DFT (r2SCAN) run on BaCd(CO3)2 (R-3) finished: energy above hull = 31 meV/atom, cohesive energy = 5.49 eV/atom, density = 4.42 g/cm³
r²SCAN+rVV10 run on Cs4NaCe3Te8 (R-3m) finished: states at Fermi level with spin-orbit coupling = 0.70 per eV per atom
DFT (r2SCAN) run on La4NiGa (C2/c) finished: interband ε2 (3 eV) = 11, interband ε2 (5 eV) = 5.6
DFT (r2SCAN) run on Sc2Pd3 (Cmcm) finished: field gradient Vzz (Sc) = 0.91 ×10²¹ V/m², field gradient's asymmetry (Sc) = 0.01, quadrupole coupling size (Sc) = 4.84 MHz, highest NQR line (Sc) = 1.04 MHz
r²SCAN+rVV10 run on La6SbAs3Se2 (C2/m) finished: elastic constant (C11) = 123 GPa, elastic constant (C12) = 36.7 GPa, elastic constant (C13) = 52.0 GPa, elastic constant (C22) = 122 GPa, elastic constant (C23) = 51.8 GPa, elastic constant (C33) = 106 GPa
DFT (r2SCAN) run on TiTaInC (P-6m2) finished: shear modulus = 109 GPa, Young's modulus = 269 GPa, Poisson ratio = 0.23, density = 9.75 g/cm³, hydrostatic bulk modulus = 166 GPa, universal anisotropy index = 0.02
r²SCAN+rVV10 run on Cu2MoTe4 (I-42m) finished: volume = 27.6 Å³ per atom
DFT (r2SCAN) run on K2AmF7 (C2/c) finished: field gradient Vzz (K) = 1.10 ×10²¹ V/m², field gradient's asymmetry (K) = 0.96, quadrupole coupling size (K) = 1.60 MHz, highest NQR line (K) = 0.916 MHz